Relaxed structures from a DFT study of the ligand transfer O* + MoF6 → O-MoF5* + F*, which hands F to a top Mg atom (originally bonded to 5 O) on bare MgO(100)

They can include metastable forms and reference structures, such as a clean host or a free molecule. Learned potentials proposed many of the starting structures, and made any amorphous part.

A slab (F6Mg48MoO48, net moment 1.3 μB), relaxed in r2SCAN+rVV10 with the first 32 atoms held:
103
Lattice="11.8655 0 0 0 11.8655 0 0 0 20" pbc="T T F"
O 1.464 1.476 6
O 4.431 1.476 6
O 7.397 1.476 6
O 10.364 1.476 6
Mg 2.948 2.96 6.04
Mg 5.915 2.96 6.04
Mg 8.881 2.96 6.04
Mg 11.847 2.96 6.04
O 1.464 4.442 6
O 4.431 4.442 6
O 7.397 4.442 6
O 10.364 4.442 6
Mg 2.948 5.926 6.04
Mg 5.915 5.926 6.04
Mg 8.881 5.926 6.04
Mg 11.847 5.926 6.04
O 1.464 7.408 6
O 4.431 7.408 6
O 7.397 7.408 6
O 10.364 7.408 6
Mg 2.948 8.892 6.04
Mg 5.915 8.892 6.04
Mg 8.881 8.892 6.04
Mg 11.847 8.892 6.04
O 1.464 10.375 6
O 4.431 10.375 6
O 7.397 10.375 6
O 10.364 10.375 6
Mg 2.948 11.859 6.04
Mg 5.915 11.859 6.04
Mg 8.881 11.859 6.04
Mg 11.847 11.859 6.04
Mg 7.391 1.476 8.12
Mg 10.366 1.465 8.112
O 2.932 2.978 8.06
O 8.898 2.956 8.109
Mg 1.501 4.419 8.052
Mg 7.393 4.448 8.117
Mg 10.38 4.445 8.134
O 5.913 5.929 8.123
O 8.889 5.933 8.106
Mg 1.468 7.398 8.135
Mg 4.438 7.408 8.12
Mg 7.391 7.411 8.115
Mg 10.349 7.42 8.104
O 2.945 8.889 8.112
O 5.916 8.896 8.108
O 8.872 8.898 8.105
O 11.841 8.887 8.111
Mg 1.461 10.373 8.107
Mg 4.432 10.383 8.117
Mg 7.39 10.374 8.109
Mg 10.354 10.368 8.11
O 2.936 11.855 8.117
O 5.917 11.857 8.115
O 8.882 11.85 8.105
O 11.84 11.854 8.116
Mg 1.5 1.511 8.177
Mg 4.41 1.52 8.168
O 0.011 2.976 8.176
O 5.927 2.961 8.157
Mg 4.405 4.408 8.203
O 0.006 5.904 8.161
O 2.922 5.911 8.174
O 4.435 1.366 10.208
O 10.335 1.434 10.214
O 7.455 1.456 10.205
Mg 8.914 2.976 10.187
O 10.386 4.446 10.202
O 7.46 4.469 10.209
Mg 5.939 5.938 10.216
Mg 8.866 5.941 10.191
O 1.455 7.403 10.218
O 7.396 7.417 10.228
O 4.46 7.462 10.223
O 10.316 7.454 10.197
Mg 2.952 8.915 10.194
Mg 5.913 8.9 10.197
Mg 8.86 8.896 10.193
Mg 11.837 8.901 10.193
O 1.452 10.353 10.222
O 4.423 10.366 10.223
O 7.394 10.373 10.227
O 10.352 10.366 10.227
Mg 2.927 11.843 10.188
Mg 5.915 11.835 10.207
Mg 8.869 11.834 10.193
Mg 11.821 11.797 10.199
O 1.393 1.408 10.264
Mg 11.763 2.83 10.301
O 4.42 4.528 10.25
Mg 3.062 6.058 10.311
Mg 11.71 6.061 10.258
Mg 6.124 2.974 10.353
O 1.376 4.489 10.721
Mg 3.747 2.9 11.185
F 5.416 2.897 12.141
F 11.808 3.173 12.42
F 2.71 5.831 12.431
F 11.818 5.933 12.352
Mo 1.272 4.551 12.524
F 2.585 3.134 12.724
F 1.149 4.723 14.359

A slab (F6Mg48MoO48), relaxed in r2SCAN+rVV10 with the first 32 atoms held:
103
Lattice="11.8655 0 0 0 11.8655 0 0 0 20" pbc="T T F"
O 1.464 1.476 6
O 4.431 1.476 6
O 7.397 1.476 6
O 10.364 1.476 6
Mg 2.948 2.96 6.04
Mg 5.915 2.96 6.04
Mg 8.881 2.96 6.04
Mg 11.847 2.96 6.04
O 1.464 4.442 6
O 4.431 4.442 6
O 7.397 4.442 6
O 10.364 4.442 6
Mg 2.948 5.926 6.04
Mg 5.915 5.926 6.04
Mg 8.881 5.926 6.04
Mg 11.847 5.926 6.04
O 1.464 7.408 6
O 4.431 7.408 6
O 7.397 7.408 6
O 10.364 7.408 6
Mg 2.948 8.892 6.04
Mg 5.915 8.892 6.04
Mg 8.881 8.892 6.04
Mg 11.847 8.892 6.04
O 1.464 10.375 6
O 4.431 10.375 6
O 7.397 10.375 6
O 10.364 10.375 6
Mg 2.948 11.859 6.04
Mg 5.915 11.859 6.04
Mg 8.881 11.859 6.04
Mg 11.847 11.859 6.04
Mg 1.465 1.476 8.034
Mg 4.428 1.476 8.138
Mg 7.398 1.476 8.111
Mg 10.367 1.476 8.138
O 5.913 2.963 8.111
O 8.882 2.963 8.111
Mg 1.465 4.438 8.147
Mg 4.437 4.449 8.121
Mg 7.397 4.447 8.115
Mg 10.358 4.449 8.121
O 2.949 5.923 8.115
O 5.917 5.929 8.111
O 8.878 5.929 8.111
O 11.846 5.923 8.115
Mg 1.465 7.409 8.115
Mg 4.434 7.409 8.118
Mg 7.397 7.409 8.113
Mg 10.361 7.409 8.118
O 2.949 8.895 8.115
O 5.917 8.888 8.111
O 8.878 8.888 8.111
O 11.846 8.895 8.115
Mg 1.465 10.38 8.147
Mg 4.437 10.369 8.121
Mg 7.397 10.371 8.115
Mg 10.358 10.369 8.121
O 5.913 11.855 8.111
O 8.882 11.855 8.111
O 0.007 0.017 8.165
O 2.922 0.017 8.165
O 0.007 2.934 8.166
O 2.922 2.934 8.165
O 4.445 1.476 10.195
O 7.397 1.476 10.225
O 10.35 1.476 10.195
Mg 5.932 2.963 10.195
Mg 8.864 2.963 10.194
O 1.465 4.444 10.223
O 7.398 4.443 10.228
O 4.463 4.473 10.217
O 10.333 4.473 10.217
Mg 2.949 5.941 10.202
Mg 5.92 5.932 10.199
Mg 8.875 5.932 10.198
Mg 11.845 5.94 10.202
O 1.465 7.409 10.228
O 4.431 7.409 10.23
O 7.398 7.409 10.232
O 10.364 7.409 10.23
Mg 2.95 8.877 10.202
Mg 5.921 8.886 10.198
Mg 8.875 8.885 10.199
Mg 11.846 8.877 10.202
O 4.463 10.345 10.218
O 10.333 10.345 10.218
O 1.465 10.373 10.223
O 7.397 10.375 10.228
Mg 5.931 11.855 10.195
Mg 8.864 11.855 10.195
Mg 3.049 3.052 10.303
Mg 11.746 3.051 10.302
Mg 3.049 11.765 10.303
Mg 11.746 11.765 10.303
O 1.465 1.477 10.75
F 0.031 0.227 12.309
F 2.898 0.227 12.309
F 0.028 2.725 12.309
F 2.9 2.725 12.309
Mo 1.464 1.477 12.674
F 1.464 0.319 14.12
F 1.464 2.638 14.118

A slab (F6Mg48MoO48), relaxed in r2SCAN+rVV10 with the first 32 atoms held:
103
Lattice="11.8655 0 0 0 11.8655 0 0 0 20" pbc="T T F"
O 1.464 1.476 6
O 4.431 1.476 6
O 7.397 1.476 6
O 10.364 1.476 6
Mg 2.948 2.96 6.04
Mg 5.915 2.96 6.04
Mg 8.881 2.96 6.04
Mg 11.847 2.96 6.04
O 1.464 4.442 6
O 4.431 4.442 6
O 7.397 4.442 6
O 10.364 4.442 6
Mg 2.948 5.926 6.04
Mg 5.915 5.926 6.04
Mg 8.881 5.926 6.04
Mg 11.847 5.926 6.04
O 1.464 7.408 6
O 4.431 7.408 6
O 7.397 7.408 6
O 10.364 7.408 6
Mg 2.948 8.892 6.04
Mg 5.915 8.892 6.04
Mg 8.881 8.892 6.04
Mg 11.847 8.892 6.04
O 1.464 10.375 6
O 4.431 10.375 6
O 7.397 10.375 6
O 10.364 10.375 6
Mg 2.948 11.859 6.04
Mg 5.915 11.859 6.04
Mg 8.881 11.859 6.04
Mg 11.847 11.859 6.04
Mg 4.458 7.374 8.028
Mg 1.465 1.485 8.117
Mg 4.442 1.493 8.126
Mg 7.398 1.489 8.127
Mg 10.361 1.478 8.106
O 8.894 2.947 8.104
O 2.947 2.966 8.127
O 5.912 2.951 8.149
O 11.848 2.957 8.108
Mg 1.459 4.431 8.11
Mg 10.354 4.437 8.114
Mg 7.366 4.454 8.145
O 5.893 5.945 8.07
O 8.889 5.94 8.114
O 11.853 5.931 8.116
Mg 1.466 7.411 8.127
Mg 10.356 7.41 8.107
O 8.873 8.888 8.13
O 11.852 8.897 8.118
Mg 1.448 10.398 8.104
Mg 4.434 10.369 8.135
Mg 7.413 10.377 8.115
Mg 10.358 10.381 8.116
O 5.914 11.841 8.119
O 2.946 11.853 8.119
O 8.887 11.853 8.11
O 11.843 11.864 8.109
Mg 4.475 4.469 8.179
O 2.954 5.963 8.161
Mg 7.359 7.361 8.184
O 2.971 8.871 8.167
O 5.891 8.862 8.188
Mg 2.937 0.03 10.197
Mg 11.835 0.014 10.195
O 4.423 1.446 10.234
O 7.422 1.431 10.223
O 1.465 1.484 10.231
O 10.373 1.474 10.229
Mg 8.904 2.947 10.195
Mg 2.951 2.953 10.212
Mg 11.839 2.956 10.195
O 1.415 4.419 10.225
O 7.535 4.413 10.157
O 10.384 4.443 10.223
O 4.347 4.525 10.224
Mg 2.804 5.814 10.248
Mg 8.894 5.922 10.18
Mg 11.812 5.914 10.193
O 1.484 7.423 10.234
O 10.377 7.413 10.23
Mg 8.907 8.895 10.214
Mg 11.816 8.907 10.194
Mg 2.804 9.044 10.233
O 4.427 10.346 10.229
O 1.418 10.426 10.211
O 7.434 10.4 10.226
O 10.365 10.377 10.236
Mg 5.927 11.853 10.194
Mg 8.893 11.864 10.198
O 7.402 7.419 10.32
Mg 6.059 8.985 10.278
Mg 5.95 2.822 10.404
O 4.36 7.501 10.782
Mg 6.053 5.335 10.977
F 5.987 3.708 12.117
F 2.954 8.905 12.413
F 5.65 8.917 12.488
F 3.058 6.197 12.554
Mo 4.305 7.6 12.573
F 5.707 6.339 12.727
F 4.173 7.767 14.417

A slab (F6Mg48MoO48, net moment 1.3 μB), relaxed in r2SCAN+rVV10 with the first 32 atoms held:
103
Lattice="11.8655 0 0 0 11.8655 0 0 0 20" pbc="T T F"
O 1.464 1.476 6
O 4.431 1.476 6
O 7.397 1.476 6
O 10.364 1.476 6
Mg 2.948 2.96 6.04
Mg 5.915 2.96 6.04
Mg 8.881 2.96 6.04
Mg 11.847 2.96 6.04
O 1.464 4.442 6
O 4.431 4.442 6
O 7.397 4.442 6
O 10.364 4.442 6
Mg 2.948 5.926 6.04
Mg 5.915 5.926 6.04
Mg 8.881 5.926 6.04
Mg 11.847 5.926 6.04
O 1.464 7.408 6
O 4.431 7.408 6
O 7.397 7.408 6
O 10.364 7.408 6
Mg 2.948 8.892 6.04
Mg 5.915 8.892 6.04
Mg 8.881 8.892 6.04
Mg 11.847 8.892 6.04
O 1.464 10.375 6
O 4.431 10.375 6
O 7.397 10.375 6
O 10.364 10.375 6
Mg 2.948 11.859 6.04
Mg 5.915 11.859 6.04
Mg 8.881 11.859 6.04
Mg 11.847 11.859 6.04
O 11.841 0.001 8.105
Mg 1.463 1.483 8.115
Mg 4.427 1.48 8.117
Mg 7.397 1.482 8.121
Mg 10.365 1.483 8.11
O 2.945 2.961 8.124
O 8.882 2.956 8.115
O 11.843 2.958 8.108
Mg 1.466 4.435 8.12
Mg 10.357 4.442 8.118
O 5.896 5.941 8.059
O 8.884 5.937 8.117
O 11.85 5.929 8.111
Mg 1.476 7.406 8.137
Mg 4.454 7.373 8.052
Mg 10.367 7.413 8.107
O 8.885 8.899 8.116
O 11.851 8.899 8.11
Mg 1.453 10.391 8.104
Mg 4.429 10.359 8.134
Mg 7.409 10.373 8.112
Mg 10.371 10.385 8.11
O 5.917 11.84 8.109
O 2.941 11.85 8.106
O 8.889 11.857 8.105
O 5.912 2.946 8.157
Mg 4.465 4.468 8.204
Mg 7.353 4.464 8.169
O 2.963 5.951 8.174
Mg 7.362 7.373 8.177
O 2.97 8.868 8.161
O 5.897 8.862 8.177
Mg 2.933 0.008 10.191
Mg 8.903 0.003 10.193
Mg 11.842 0.013 10.193
O 4.405 1.414 10.21
O 7.418 1.419 10.205
O 1.457 1.478 10.228
O 10.367 1.48 10.228
Mg 2.936 2.935 10.216
Mg 8.903 2.958 10.207
Mg 11.839 2.961 10.197
O 1.412 4.414 10.223
O 7.508 4.436 10.208
O 10.374 4.451 10.223
Mg 8.894 5.946 10.188
Mg 11.824 5.922 10.194
O 1.469 7.419 10.214
O 10.386 7.422 10.222
Mg 8.943 8.917 10.199
Mg 11.838 8.903 10.193
O 1.419 10.423 10.197
O 4.428 10.352 10.204
O 7.439 10.404 10.214
O 10.373 10.387 10.227
Mg 5.901 11.825 10.188
O 4.346 4.455 10.252
Mg 2.817 5.811 10.311
O 7.467 7.48 10.265
Mg 2.812 9.031 10.257
Mg 6.045 8.976 10.303
Mg 5.902 2.75 10.354
O 4.382 7.499 10.723
Mg 5.976 5.126 11.186
F 5.976 3.459 12.143
F 3.04 6.165 12.433
F 2.938 8.921 12.354
F 5.7 8.93 12.423
Mo 4.319 7.602 12.525
F 5.735 6.288 12.726
F 4.152 7.726 14.361

A slab (F6Mg48MoO48), relaxed in r2SCAN+rVV10 with the first 32 atoms held:
103
Lattice="11.8655 0 0 0 11.8655 0 0 0 20" pbc="T T F"
O 1.464 1.476 6
O 4.431 1.476 6
O 7.397 1.476 6
O 10.364 1.476 6
Mg 2.948 2.96 6.04
Mg 5.915 2.96 6.04
Mg 8.881 2.96 6.04
Mg 11.847 2.96 6.04
O 1.464 4.442 6
O 4.431 4.442 6
O 7.397 4.442 6
O 10.364 4.442 6
Mg 2.948 5.926 6.04
Mg 5.915 5.926 6.04
Mg 8.881 5.926 6.04
Mg 11.847 5.926 6.04
O 1.464 7.408 6
O 4.431 7.408 6
O 7.397 7.408 6
O 10.364 7.408 6
Mg 2.948 8.892 6.04
Mg 5.915 8.892 6.04
Mg 8.881 8.892 6.04
Mg 11.847 8.892 6.04
O 1.464 10.375 6
O 4.431 10.375 6
O 7.397 10.375 6
O 10.364 10.375 6
Mg 2.948 11.859 6.04
Mg 5.915 11.859 6.04
Mg 8.881 11.859 6.04
Mg 11.847 11.859 6.04
Mg 4.466 4.416 8.031
O 2.952 0.001 8.13
Mg 1.462 1.461 8.115
Mg 7.386 1.507 8.144
Mg 10.35 1.476 8.128
O 5.895 2.98 8.07
O 8.889 2.961 8.149
O 11.864 2.959 8.119
Mg 1.47 4.44 8.135
Mg 10.346 4.431 8.126
O 8.873 5.926 8.127
O 11.852 5.927 8.119
Mg 1.441 7.426 8.104
Mg 4.429 7.407 8.127
Mg 7.408 7.414 8.11
Mg 10.355 7.408 8.116
O 2.943 8.887 8.118
O 5.908 8.886 8.117
O 8.883 8.891 8.108
O 11.841 8.896 8.109
Mg 1.46 10.381 8.116
Mg 4.43 10.383 8.107
Mg 7.404 10.385 8.114
Mg 10.361 10.378 8.106
O 5.9 11.85 8.113
O 8.893 11.845 8.103
O 11.852 11.852 8.109
Mg 4.479 1.514 8.184
O 2.978 2.982 8.187
Mg 7.371 4.399 8.179
O 2.969 5.903 8.167
O 5.877 5.919 8.162
O 7.427 1.337 10.155
O 1.44 1.44 10.226
O 10.409 1.452 10.223
Mg 11.851 2.947 10.195
O 1.493 4.447 10.229
O 7.315 4.524 10.223
O 10.393 4.451 10.235
Mg 8.887 5.923 10.212
Mg 11.809 5.937 10.197
Mg 2.796 6.07 10.234
O 4.417 7.39 10.235
O 10.355 7.409 10.232
O 1.413 7.456 10.211
O 7.421 7.458 10.224
Mg 2.933 8.923 10.194
Mg 5.926 8.926 10.193
Mg 8.884 8.9 10.195
Mg 11.825 8.905 10.194
O 1.463 10.374 10.235
O 4.427 10.363 10.23
O 7.397 10.354 10.222
O 10.366 10.367 10.226
Mg 2.946 11.832 10.214
Mg 5.919 11.843 10.18
Mg 8.893 11.835 10.195
Mg 11.841 11.846 10.199
O 4.422 1.474 10.319
Mg 2.855 2.816 10.276
Mg 6.026 6.068 10.251
Mg 9.016 2.925 10.405
O 4.335 4.51 10.778
Mg 6.501 2.818 10.973
F 8.127 2.883 12.118
F 2.937 5.922 12.411
F 2.919 3.228 12.497
F 5.648 5.813 12.541
Mo 4.241 4.569 12.57
F 5.501 3.166 12.727
F 4.087 4.711 14.414

A slab (F6Mg48MoO48), relaxed in r2SCAN+rVV10 with the first 32 atoms held:
103
Lattice="11.8655 0 0 0 11.8655 0 0 0 20" pbc="T T F"
O 1.464 1.476 6
O 4.431 1.476 6
O 7.397 1.476 6
O 10.364 1.476 6
Mg 2.948 2.96 6.04
Mg 5.915 2.96 6.04
Mg 8.881 2.96 6.04
Mg 11.847 2.96 6.04
O 1.464 4.442 6
O 4.431 4.442 6
O 7.397 4.442 6
O 10.364 4.442 6
Mg 2.948 5.926 6.04
Mg 5.915 5.926 6.04
Mg 8.881 5.926 6.04
Mg 11.847 5.926 6.04
O 1.464 7.408 6
O 4.431 7.408 6
O 7.397 7.408 6
O 10.364 7.408 6
Mg 2.948 8.892 6.04
Mg 5.915 8.892 6.04
Mg 8.881 8.892 6.04
Mg 11.847 8.892 6.04
O 1.464 10.375 6
O 4.431 10.375 6
O 7.397 10.375 6
O 10.364 10.375 6
Mg 2.948 11.859 6.04
Mg 5.915 11.859 6.04
Mg 8.881 11.859 6.04
Mg 11.847 11.859 6.04
Mg 1.467 1.465 8.111
Mg 10.358 1.476 8.121
O -0.001 2.956 8.11
O 5.898 2.977 8.06
Mg 1.481 4.445 8.133
Mg 4.467 4.42 8.053
Mg 10.36 4.447 8.116
O 8.879 5.929 8.124
O 11.855 5.933 8.106
Mg 1.449 7.42 8.104
Mg 4.434 7.398 8.137
Mg 7.404 7.408 8.12
Mg 10.357 7.411 8.115
O 2.941 8.888 8.111
O 5.911 8.889 8.112
O 8.882 8.896 8.108
O 11.838 8.898 8.105
Mg 1.455 10.368 8.109
Mg 4.427 10.372 8.106
Mg 7.398 10.382 8.117
Mg 10.356 10.375 8.109
O 2.941 11.855 8.117
O 5.903 11.856 8.117
O 8.884 11.857 8.116
O 11.849 11.85 8.105
Mg 4.467 1.511 8.175
Mg 7.376 1.52 8.168
O 2.978 2.976 8.177
O 8.894 2.961 8.157
Mg 7.372 4.409 8.204
O 2.972 5.904 8.161
O 5.889 5.911 8.174
O 1.438 1.434 10.214
O 7.402 1.366 10.21
O 10.422 1.456 10.205
Mg 0.015 2.975 10.188
O 1.487 4.446 10.202
O 10.427 4.468 10.209
Mg 8.906 5.938 10.216
Mg 11.832 5.941 10.19
O 4.421 7.405 10.216
O 10.362 7.417 10.228
O 1.417 7.455 10.197
O 7.427 7.462 10.223
Mg 2.937 8.901 10.192
Mg 5.918 8.914 10.194
Mg 8.879 8.9 10.197
Mg 11.826 8.897 10.193
O 1.453 10.366 10.227
O 4.417 10.355 10.222
O 7.389 10.365 10.223
O 10.36 10.372 10.228
Mg 2.921 11.794 10.199
Mg 5.893 11.843 10.188
Mg 8.882 11.836 10.208
Mg 11.837 11.836 10.193
O 4.359 1.408 10.263
Mg 2.863 2.834 10.302
O 7.388 4.527 10.252
Mg 2.81 6.061 10.259
Mg 6.029 6.057 10.314
Mg 9.091 2.975 10.352
O 4.342 4.488 10.72
Mg 6.719 2.901 11.192
F 8.388 2.895 12.143
F 2.908 3.172 12.417
F 5.677 5.831 12.428
F 2.919 5.932 12.352
Mo 4.238 4.551 12.523
F 5.552 3.133 12.725
F 4.116 4.72 14.358

A slab (F6Mg48MoO48), relaxed in r2SCAN+rVV10 with the first 32 atoms held:
103
Lattice="11.8655 0 0 0 11.8655 0 0 0 20" pbc="T T F"
O 1.464 1.476 6
O 4.431 1.476 6
O 7.397 1.476 6
O 10.364 1.476 6
Mg 2.948 2.96 6.04
Mg 5.915 2.96 6.04
Mg 8.881 2.96 6.04
Mg 11.847 2.96 6.04
O 1.464 4.442 6
O 4.431 4.442 6
O 7.397 4.442 6
O 10.364 4.442 6
Mg 2.948 5.926 6.04
Mg 5.915 5.926 6.04
Mg 8.881 5.926 6.04
Mg 11.847 5.926 6.04
O 1.464 7.408 6
O 4.431 7.408 6
O 7.397 7.408 6
O 10.364 7.408 6
Mg 2.948 8.892 6.04
Mg 5.915 8.892 6.04
Mg 8.881 8.892 6.04
Mg 11.847 8.892 6.04
O 1.464 10.375 6
O 4.431 10.375 6
O 7.397 10.375 6
O 10.364 10.375 6
Mg 2.948 11.859 6.04
Mg 5.915 11.859 6.04
Mg 8.881 11.859 6.04
Mg 11.847 11.859 6.04
Mg 4.457 1.511 8.031
Mg 1.467 1.474 8.127
Mg 10.356 1.475 8.108
O 5.894 2.94 8.07
O 8.889 2.945 8.113
O 11.853 2.953 8.116
Mg 7.366 4.431 8.144
Mg 10.354 4.448 8.114
Mg 1.46 4.453 8.111
O 2.948 5.918 8.127
O 5.913 5.934 8.149
O 8.894 5.938 8.104
O 11.848 5.928 8.108
Mg 1.465 7.4 8.116
Mg 4.443 7.391 8.125
Mg 7.398 7.395 8.127
Mg 10.361 7.406 8.106
O 2.946 8.897 8.119
O 5.914 8.908 8.12
O 8.887 8.897 8.109
O 11.843 8.886 8.109
Mg 1.447 10.352 8.104
Mg 4.434 10.381 8.134
Mg 7.413 10.373 8.115
Mg 10.358 10.37 8.116
O 8.873 11.862 8.13
O 11.852 11.853 8.118
O 2.97 0.014 8.167
O 5.892 0.023 8.187
Mg 7.359 1.524 8.184
O 2.954 2.922 8.162
Mg 4.474 4.416 8.179
O 1.483 1.462 10.234
O 10.376 1.471 10.228
Mg 8.896 2.963 10.179
Mg 11.813 2.971 10.192
O 4.348 4.361 10.224
O 10.385 4.442 10.221
O 1.415 4.466 10.224
O 7.537 4.471 10.155
Mg 2.951 5.932 10.212
Mg 8.904 5.938 10.195
Mg 11.839 5.929 10.195
O 1.464 7.4 10.23
O 4.423 7.438 10.236
O 10.373 7.411 10.227
O 7.421 7.454 10.224
Mg 2.936 8.854 10.197
Mg 5.926 8.896 10.194
Mg 8.893 8.886 10.198
Mg 11.834 8.871 10.194
O 1.417 10.324 10.21
O 4.427 10.404 10.229
O 7.434 10.35 10.226
O 10.365 10.373 10.234
Mg 2.803 11.706 10.233
Mg 11.816 11.844 10.193
Mg 8.907 11.856 10.214
O 7.4 1.467 10.32
Mg 2.805 3.072 10.253
Mg 6.058 11.765 10.276
Mg 5.949 6.062 10.406
O 4.365 1.38 10.777
Mg 6.055 3.546 10.974
F 5.99 5.173 12.117
F 2.952 11.847 12.408
F 3.055 2.692 12.533
F 5.644 11.831 12.5
Mo 4.303 1.287 12.568
F 5.705 2.547 12.727
F 4.154 1.14 14.412

A slab (F6Mg48MoO48), relaxed in r2SCAN+rVV10 with the first 32 atoms held:
103
Lattice="11.8655 0 0 0 11.8655 0 0 0 20" pbc="T T F"
O 1.464 1.476 6
O 4.431 1.476 6
O 7.397 1.476 6
O 10.364 1.476 6
Mg 2.948 2.96 6.04
Mg 5.915 2.96 6.04
Mg 8.881 2.96 6.04
Mg 11.847 2.96 6.04
O 1.464 4.442 6
O 4.431 4.442 6
O 7.397 4.442 6
O 10.364 4.442 6
Mg 2.948 5.926 6.04
Mg 5.915 5.926 6.04
Mg 8.881 5.926 6.04
Mg 11.847 5.926 6.04
O 1.464 7.408 6
O 4.431 7.408 6
O 7.397 7.408 6
O 10.364 7.408 6
Mg 2.948 8.892 6.04
Mg 5.915 8.892 6.04
Mg 8.881 8.892 6.04
Mg 11.847 8.892 6.04
O 1.464 10.375 6
O 4.431 10.375 6
O 7.397 10.375 6
O 10.364 10.375 6
Mg 2.948 11.859 6.04
Mg 5.915 11.859 6.04
Mg 8.881 11.859 6.04
Mg 11.847 11.859 6.04
Mg 1.475 1.478 8.136
Mg 4.454 1.512 8.051
Mg 10.365 1.472 8.107
O 5.896 2.943 8.059
O 8.884 2.948 8.116
O 11.85 2.956 8.112
Mg 1.466 4.449 8.12
Mg 10.357 4.443 8.118
O 2.945 5.923 8.124
O 8.883 5.93 8.114
O 11.843 5.927 8.108
Mg 1.463 7.402 8.115
Mg 4.428 7.403 8.117
Mg 7.397 7.402 8.122
Mg 10.364 7.402 8.109
O 2.941 8.9 8.107
O 5.917 8.909 8.11
O 8.889 8.894 8.105
O 11.841 8.883 8.105
Mg 1.452 10.359 8.104
Mg 4.429 10.39 8.134
Mg 7.409 10.378 8.113
Mg 10.37 10.366 8.11
O 8.884 11.852 8.116
O 11.852 11.852 8.111
O 2.969 0.017 8.161
O 5.896 0.022 8.177
Mg 7.362 1.513 8.178
O 2.962 2.933 8.173
Mg 4.466 4.416 8.203
Mg 7.354 4.422 8.167
O 5.912 5.939 8.155
O 1.47 1.465 10.217
O 10.385 1.463 10.221
Mg 8.893 2.939 10.188
Mg 11.824 2.963 10.194
O 4.346 4.427 10.25
O 10.374 4.434 10.223
O 1.412 4.471 10.223
O 7.51 4.453 10.204
Mg 2.938 5.948 10.216
Mg 8.903 5.928 10.206
Mg 11.839 5.924 10.197
O 1.458 7.406 10.228
O 10.368 7.405 10.228
O 4.407 7.469 10.211
O 7.419 7.465 10.206
Mg 2.934 8.875 10.191
Mg 5.902 8.924 10.188
Mg 8.901 8.883 10.193
Mg 11.841 8.871 10.193
O 1.419 10.327 10.199
O 7.438 10.346 10.214
O 4.428 10.398 10.205
O 10.372 10.365 10.227
Mg 8.941 11.836 10.201
Mg 11.837 11.847 10.193
O 7.463 1.407 10.268
Mg 2.816 3.073 10.309
Mg 2.812 11.719 10.257
Mg 6.043 11.774 10.301
Mg 5.905 6.131 10.357
O 4.381 1.386 10.723
Mg 5.981 3.747 11.172
F 5.979 5.412 12.141
F 3.039 2.719 12.433
F 2.94 11.831 12.356
F 5.697 11.821 12.424
Mo 4.319 1.284 12.526
F 5.733 2.597 12.724
F 4.15 1.162 14.361

A slab (F6Mg48MoO48), relaxed in r2SCAN+rVV10 with the first 32 atoms held:
103
Lattice="11.8655 0 0 0 11.8655 0 0 0 20" pbc="T T F"
O 1.464 1.476 6
O 4.431 1.476 6
O 7.397 1.476 6
O 10.364 1.476 6
Mg 2.948 2.96 6.04
Mg 5.915 2.96 6.04
Mg 8.881 2.96 6.04
Mg 11.847 2.96 6.04
O 1.464 4.442 6
O 4.431 4.442 6
O 7.397 4.442 6
O 10.364 4.442 6
Mg 2.948 5.926 6.04
Mg 5.915 5.926 6.04
Mg 8.881 5.926 6.04
Mg 11.847 5.926 6.04
O 1.464 7.408 6
O 4.431 7.408 6
O 7.397 7.408 6
O 10.364 7.408 6
Mg 2.948 8.892 6.04
Mg 5.915 8.892 6.04
Mg 8.881 8.892 6.04
Mg 11.847 8.892 6.04
O 1.464 10.375 6
O 4.431 10.375 6
O 7.397 10.375 6
O 10.364 10.375 6
Mg 2.948 11.859 6.04
Mg 5.915 11.859 6.04
Mg 8.881 11.859 6.04
Mg 11.847 11.859 6.04
Mg 1.499 4.415 8.028
O 11.851 0 8.13
Mg 4.42 1.507 8.145
Mg 7.384 1.476 8.127
Mg 10.362 1.461 8.115
O 2.929 2.98 8.07
O 5.922 2.961 8.149
O 8.897 2.959 8.12
Mg 7.38 4.431 8.126
Mg 10.37 4.439 8.135
O 5.907 5.926 8.127
O 8.886 5.927 8.119
Mg 1.463 7.407 8.127
Mg 4.442 7.414 8.11
Mg 7.389 7.408 8.117
Mg 10.341 7.426 8.104
O 2.942 8.886 8.116
O 5.916 8.891 8.108
O 8.875 8.896 8.108
O 11.842 8.887 8.118
Mg 1.464 10.383 8.106
Mg 4.437 10.385 8.114
Mg 7.395 10.378 8.106
Mg 10.359 10.381 8.116
O 2.933 11.85 8.114
O 5.926 11.845 8.104
O 8.885 11.852 8.109
Mg 1.513 1.514 8.184
O 0.012 2.982 8.187
Mg 4.405 4.399 8.179
O 0.003 5.903 8.167
O 2.91 5.919 8.161
O 4.46 1.337 10.156
O 10.339 1.44 10.226
O 7.442 1.452 10.225
Mg 8.885 2.947 10.195
O 10.393 4.447 10.229
O 4.348 4.526 10.223
O 7.427 4.451 10.236
Mg 5.92 5.922 10.212
Mg 8.843 5.937 10.197
Mg 3.059 6.068 10.249
Mg 11.695 6.069 10.233
O 1.451 7.389 10.234
O 7.389 7.409 10.232
O 4.455 7.458 10.225
O 10.313 7.456 10.21
Mg 2.959 8.926 10.193
Mg 5.917 8.9 10.195
Mg 8.859 8.904 10.194
Mg 11.833 8.923 10.194
O 1.46 10.362 10.232
O 4.43 10.354 10.223
O 7.399 10.366 10.227
O 10.362 10.374 10.234
Mg 2.952 11.844 10.18
Mg 5.926 11.836 10.195
Mg 8.875 11.847 10.198
Mg 11.844 11.832 10.214
O 1.456 1.474 10.32
Mg 11.755 2.815 10.278
Mg 6.05 2.924 10.406
O 1.373 4.513 10.782
Mg 3.533 2.818 10.972
F 5.16 2.886 12.117
F 11.834 5.92 12.411
F 11.821 3.227 12.49
Mo 1.275 4.569 12.573
F 2.678 5.817 12.551
F 2.536 3.169 12.729
F 1.107 4.705 14.416
